DFT results

V2TaC2 (C2/c, No. 15) by DFT-PBEsol -> formation energy per atom -0.6 eV per atom